Q: What does HSE06 on r2SCAN geometries give for a Zn atom (bonded to 4 O; 3.15 Å from the defect) at interstitial H (charge -1; as H on metal; nearest metals In at 1.8 Å, Zn at 2.6 Å, In at 3.1 Å, Zn at 3.1 Å and Zn at 3.1 Å) in non-crystalline In-Zn oxide of metal composition In:Zn = 1:1 (remark: such values missed their lab check; a learned potential made the glass; usually not the lowest form at this charge)?
A: The ⁶⁷Zn quadrupolar coupling constant C_Q is 22.6 MHz.

Task: estimate the LAK on r2SCAN geometries result for a Zn atom (bonded to 4 O; to 5 O without the defect; 3.77 Å from the defect) at interstitial H (charge -1; as a hydroxyl; nearest metals Zn at 2.2 Å, Zn at 2.3 Å, Zn at 2.4 Å, Zn at 2.4 Å and Zn at 2.5 Å) in non-crystalline In-Zn oxide of metal composition In:Zn = 1:5 (remark: such values missed their lab check; a learned potential made the glass; metals trap two of the electrons, and in HSE06 such forms are almost never as stable as charge +1; includes a lasting rearrangement of the glass).
Answer: ⁶⁷Zn quadrupolar coupling constant C_Q -13.6 MHz

Task: estimate the LAK on r2SCAN geometries result for a Zn atom (bonded to 4 O at 1.84 to 2.17 Å) in non-crystalline Ga-Zn oxide of metal composition Ga:Zn = 1:2 (defect-free, quenched sample 3) (remark: such values missed their lab check; a learned potential made the glass).
Answer: ⁶⁷Zn quadrupolar coupling constant C_Q -28.6 MHz

Task: estimate the LAK on r2SCAN geometries result for a Zn atom (bonded to 4 O; 3.64 Å from the defect) at interstitial H (charge +1; as a hydroxyl; nearest metals Zn at 2.4 Å, Zn at 2.5 Å, Zn at 2.6 Å, Zn at 2.7 Å and In at 2.7 Å) in non-crystalline In-Zn oxide of metal composition In:Zn = 1:2 (remark: such values missed their lab check; a learned potential made the glass).
Answer: ⁶⁷Zn quadrupolar coupling constant C_Q 23.2 MHz

Q: What does LAK on r2SCAN geometries give for a Zn atom (bonded to 4 O; 2.61 Å from the defect) (the lower in coupling of 2 such) at an O vacancy holding two H (charge +2; as one H on metal and a hydroxyl; the missing O was bonded to 3 In and 1 Zn; nearest metals In at 2.0 Å, Zn at 2.3 Å, In at 2.4 Å, In at 2.8 Å and Zn at 2.8 Å) in amorphous In-Ga-Zn oxide (In:Ga:Zn = 2:1:3) (remark: such values missed their lab check; a learned potential made the glass)?
A: The ⁶⁷Zn quadrupolar coupling constant C_Q is -10.4 MHz.

Task: estimate the HSE06 on r2SCAN geometries result for a Zn atom (bonded to 4 O; 3.25 Å from the defect) at interstitial H (charge -1; as a hydroxyl; nearest metals Ga at 2.3 Å, Ga at 2.4 Å, In at 2.8 Å, In at 2.8 Å and Zn at 2.9 Å) in a-In–Ga–Zn–O with cation ratio In:Ga:Zn = 1:1:2 (remark: such values missed their lab check; a learned potential made the glass; it may ionize in a larger cell; metals trap two of the electrons, and in HSE06 such forms are almost never as stable as charge +1; includes a lasting rearrangement of the glass).
Answer: ⁶⁷Zn quadrupolar coupling constant C_Q 12.0 MHz

Task: estimate the r2SCAN result for a Zn atom (bonded to 4 O; 3.89 Å from the defect) at an O vacancy holding one H (charge -1; as H on metal; the missing O was bonded to 2 In and 1 Ga; nearest metals Ga at 1.6 Å, In at 1.7 Å, In at 2.4 Å, Zn at 3.3 Å and Zn at 3.7 Å) in amorphous In-Ga-Zn oxide (In:Ga:Zn = 5:1:6) (remark: such values missed their lab check; a learned potential made the glass; it may ionize in a larger cell; metals trap two of the electrons, and in HSE06 such forms are almost never as stable as charge +1).
Answer: ⁶⁷Zn quadrupolar coupling constant C_Q -23.5 MHz and electric-field-gradient (EFG) asymmetry η 0.29

Q: What does r2SCAN give for a Zn atom (bonded to 4 O; 3.92 Å from the defect) at interstitial H (charge +1; as a hydroxyl; nearest metals Zn at 2.4 Å, Zn at 2.5 Å, Zn at 2.5 Å, In at 2.8 Å and Zn at 2.9 Å) in non-crystalline In-Zn oxide of metal composition In:Zn = 2:1 (remark: such values missed their lab check; a learned potential made the glass)?
A: The ⁶⁷Zn quadrupolar coupling constant C_Q is 13.4 MHz and the electric-field-gradient (EFG) asymmetry η is 0.53.

Q: What does r2SCAN with semicore states give for a Zn atom (bonded to 4 O at 1.90 to 2.02 Å) in amorphous Ga-Zn oxide (Ga:Zn = 1:5) (defect-free, quenched sample 6) (remark: such values missed their lab check; a learned potential made the glass)?
A: The ⁶⁷Zn quadrupolar coupling constant C_Q is 18.9 MHz.

Task: estimate the LAK on r2SCAN geometries result for a Zn atom (bonded to 4 O; 3.68 Å from the defect) at an O vacancy (charge +2; the missing O was bonded to 1 Ga and 2 Zn; nearest metals Zn at 1.8 Å, Ga at 2.4 Å, Zn at 2.5 Å, Zn at 2.7 Å and Ga at 2.8 Å) in a-In–Ga–Zn–O with cation ratio In:Ga:Zn = 1:3:6 (remark: such values missed their lab check; a learned potential made the glass; includes a lasting rearrangement of the glass).
Answer: ⁶⁷Zn quadrupolar coupling constant C_Q 22.1 MHz

Task: estimate the LAK on r2SCAN geometries result for a Zn atom (bonded to 4 O at 1.95 to 2.09 Å) in non-crystalline Ga-Zn oxide of metal composition Ga:Zn = 2:1 (defect-free, quenched sample 5) (remark: such values missed their lab check; a learned potential made the glass).
Answer: ⁶⁷Zn quadrupolar coupling constant C_Q 22.2 MHz

Q: What does LAK on r2SCAN geometries give for a Zn atom (bonded to 3 O; to 4 O without the defect; 3.52 Å from the defect) at an O vacancy with one H 6.0 Å away (charge -1; as H on metal; the missing O was bonded to 1 In and 2 Ga; the metals nearest to the vacant site are In at 2.0 Å, Zn at 2.3 Å, Ga at 2.5 Å, Ga at 3.0 Å and In at 3.1 Å) in a-In–Ga–Zn–O with cation ratio In:Ga:Zn = 2:3:1 (remark: such values missed their lab check; a learned potential made the glass; it may ionize in a larger cell; metals trap two of the electrons, and in HSE06 such forms are almost never as stable as charge +1)?
A: The ⁶⁷Zn quadrupolar coupling constant C_Q is 56.9 MHz.

Q: What does HSE06 on r2SCAN geometries give for a Zn atom (bonded to 4 O; 3.81 Å from the defect) at interstitial H (charge +1; as a hydroxyl; nearest metals Zn at 2.4 Å, Zn at 2.4 Å, Zn at 2.5 Å, Zn at 2.7 Å and In at 2.7 Å) in amorphous In-Ga-Zn oxide (In:Ga:Zn = 1:1:4) (remark: such values missed their lab check; a learned potential made the glass)?
A: The ⁶⁷Zn quadrupolar coupling constant C_Q is 20.1 MHz.